Simulation summary

We ran DFT (r2SCAN) on Nb2BS in P63/mmc, hexagonal and found that its V/N is 14 Å^3/atom.